First-principles data

Within r²SCAN, monoclinic GaLaGeO5 (C2/c) is found to have a net magnetization of 0.00 μB per atom.

cubic AlBeCu6 (Fm-3m) was studied in r²SCAN, where its ΔE_f equals -0.09 eV atom⁻¹.

monoclinic TiCo2O6 (P21/c) was studied in r²SCAN, where its shear elastic modulus equals 108 GPa and its Young's modulus E equals 284 GPa.

rhombohedral phosphorus oxyfluoride (POF3) (R3m) was studied in HSE06+D3, where its calculated band-gap energy equals 8.14 eV.